| formula | space group | functional | remark | E_f [eV/atom] |
|---|---|---|---|---|
| Sc6Bi2SbTe3 | No. 12 | HSE06 | doubtful: it includes the strain energy of another functional's geometry | -1.12 |
| ZnAl4As4S | No. 160 | WC | doubtful: it includes the strain energy of another functional's geometry | -0.53 |
| CdHg2S2Se | No. 160 | r²SCAN | - | -0.38 |
| VTi2S2Se4 | No. 156 | HSE06+D3(BJ) | doubtful: it includes the strain energy of another functional's geometry | -1.07 |
| MnRu4Sn3 | No. 139 | GGA-PBEsol | - | -0.08 |
| SrP | No. 12 | r²SCAN | - | -1.04 |
| CdMg7S6Se2 | No. 156 | r²SCAN | - | -1.49 |
| Rb2AgRhCl6 | No. 225 | PET-OMAD-S (machine-learned potential) | - | -1.19 |
| MgMn2Hg2Te5 | No. 44 | PET-OMat-S (machine-learned potential) | - | -0.28 |
| TiSiO4 (titanium orthosilicate) | No. 119 | LAK | doubtful: it includes the strain energy of another functional's geometry | -3.03 |
| Cu4CoAl5 | No. 123 | GGA-PBEsol | - | -0.28 |
| Ti3Ru3GeSi2 | No. 189 | SevenNet-0 (machine-learned potential) | - | -0.81 |
| Ti6C2O | No. 136 | LDA | doubtful: it includes the strain energy of another functional's geometry | -1.21 |
| CdHg3Pb2Si2P8 | No. 5 | optB86b-vdW | doubtful: it includes the strain energy of another functional's geometry | 0.10 |
| Ca2FeRu3Si2P2 | No. 46 | r²SCAN | - | -0.82 |
| SiPdGe | Pnma | r2SCAN-L | doubtful: it includes the strain energy of another functional's geometry | -0.06 |
| FeNiCu2 | No. 99 | GGA-PBEsol | - | 0.04 |
| TiAl2 | No. 181 | MACE-MPA-0 (machine-learned potential) | - | -0.24 |
| Ni4Ge | No. 2 | r²SCAN | - | -0.12 |
| Na2Au2SeS5 | No. 5 | BLYP | - | -0.45 |
| BaCaZnSe3 | Cm | GGA-PBEsol | - | -1.51 |
| ZnTiF6 (zinc hexafluorotitanate) | No. 225 | GGA-PBEsol | - | -2.99 |
| Cs2BiSbO4 | No. 5 | LDA | - | -1.49 |
| TiMn2S6 | No. 12 | r2SCAN-L | doubtful: it includes the strain energy of another functional's geometry | -0.99 |
| Zr2OF5 | I4/mmm | LAK | doubtful: it includes the strain energy of another functional's geometry | -3.86 |
| Ca2PbO4 (calcium orthoplumbate) | No. 139 | GGA-PBEsol | - | -1.98 |
| Sn2C3 | Imm2 | rev-vdW-DF2 | - | 1.09 |
| Ba2TlNbO6 | No. 148 | r²SCAN | - | -2.65 |
| Hf3PO | No. 63 | optPBE-vdW | - | -1.63 |
| In2CdS4 | Fd-3m | revTPSS | - | -0.62 |
| CoIrHf3Si4 | No. 8 | HSE06 | - | -0.77 |
| Hf5Cd4Al | No. 123 | GGA-PBEsol | - | -0.11 |